Simulation summary

1. AlGaLaPt2 (P4/nmm): r2SCAN states at the Fermi level 0.85 per eV per atom
2. Ge2MgSrZn2 (P-3m1): r2SCAN colour CIELAB (L*) 79, colour CIELAB (a*) -1, colour CIELAB (b*) -3, colour CIELAB (C*) 3